Calculated properties

Calculations on ZnSc$_3$N (space group Pm$\bar{3}$m, no. 221) with PET-MAD-S 1.6 (machine-learned potential) yield a G$_H$ of 87.80 GPa, a Young's modulus E in the Hill approximation of 211.6 GPa, an elastic modulus C$_{11}$ of 235.2 GPa, an elastic modulus C$_{12}$ of 61.68 GPa, an elastic modulus C$_{44}$ of 88.50 GPa and a ν$_{VRH}$ of 0.205.

With PET-OMat-S (machine-learned potential), we obtain for Ca4Zn2Al (space group R-3m) a G$_H$ of 13.53 GPa, a Young's modulus E in the Hill approximation of 34.42 GPa, an elastic modulus C$_{11}$ of 43.71 GPa, an elastic modulus C$_{12}$ of 22.96 GPa, an elastic modulus C$_{13}$ of 11.17 GPa and an elastic modulus C$_{33}$ of 49.05 GPa.

Calculations on PtPdSi (space group P6$_3$mc, no. 186) with PET-OMat-S (machine-learned potential) yield a G$_H$ of 60.43 GPa, a Young's modulus E in the Hill approximation of 161.2 GPa, an elastic modulus C$_{11}$ of 271.0 GPa, an elastic modulus C$_{12}$ of 150.0 GPa, an elastic modulus C$_{13}$ of 130.1 GPa and an elastic modulus C$_{33}$ of 163.8 GPa.

With SevenNet-l3i5 (machine-learned potential), we obtain for Ir$_3$Co$_3$Ti$_2$ (space group R$\bar{3}$m, no. 166) ((1,1) superlattice) a G$_H$ of 78.83 GPa, a Young's modulus E in the Hill approximation of 212.3 GPa, a ν$_{VRH}$ of 0.347, a polycrystalline longitudinal sound velocity of 5.049 km/s, an isotropic aggregate V$_S$ of 2.445 km/s and an elastic Debye temperature θ$_D$ of 344.7 K.

Calculations on ordered Zr$_{0.5}$Ti$_{0.5}$Al$_3$ (space group P4/nmm, no. 129) ((2,2) superlattice) with EAM (force field) yield a G$_H$ of 11.83 GPa, a Young's modulus E in the Hill approximation of 33.42 GPa, a ν$_{VRH}$ of 0.413, a polycrystalline longitudinal sound velocity of 4.755 km/s, an isotropic aggregate V$_S$ of 1.829 km/s and an elastic Debye temperature θ$_D$ of 237.1 K.

Calculations on RhNa$_2$SbSe$_4$ (space group P2$_1$/m, no. 11) ((2,2) superlattice) with PET-OMat-S (machine-learned potential) yield a G$_H$ of 19.16 GPa, a Young's modulus E in the Hill approximation of 49.26 GPa, a ν$_{VRH}$ of 0.285, a polycrystalline longitudinal sound velocity of 3.543 km/s, an isotropic aggregate V$_S$ of 1.943 km/s and an elastic Debye temperature θ$_D$ of 223.6 K.

Calculations on Au$_5$Ag$_5$Pt$_2$ (space group Pmma, no. 51) ((2,2) superlattice) with PET-MAD-S 1.6 (machine-learned potential) yield a G$_H$ of 29.39 GPa, a Young's modulus E in the Hill approximation of 81.34 GPa, a ν$_{VRH}$ of 0.384, a polycrystalline longitudinal sound velocity of 3.180 km/s, an isotropic aggregate V$_S$ of 1.381 km/s and an elastic Debye temperature θ$_D$ of 179.9 K.

Calculations on La$_2$MgCN (space group Cmme, no. 67) ((2,2) superlattice) with PET-OMAD-S (machine-learned potential) yield a G$_H$ of 35.44 GPa, a Young's modulus E in the Hill approximation of 90.99 GPa, a ν$_{VRH}$ of 0.284, a polycrystalline longitudinal sound velocity of 4.663 km/s, an isotropic aggregate V$_S$ of 2.562 km/s and an elastic Debye temperature θ$_D$ of 312.3 K.